Calculations on ordered Cd0.75Zn0.25Te (P-43m, #215) with Stillinger-Weber (force field) yield a volume of 33 Å³/atom.